- Au3 Pb1 Rb1 Si2 Te6 in P312: G₀W₀@r²SCAN (with r²SCAN's spin-orbit coupling added) theoretical direct bandgap E$_g$,dir (G0W0 with SOC) 1.83 eV, theoretical energy of the minimum direct gap above E$_g$ in G₀W₀ with SO coupling 0.10 eV
- Cs2LiVO4 in Cmc21: G₀W₀@r²SCAN (with r²SCAN's spin-orbit coupling added) theoretical direct bandgap E$_g$,dir (G0W0 with SOC) 6.81 eV, theoretical energy of the minimum direct gap above E$_g$ in G₀W₀ with SO coupling 0.03 eV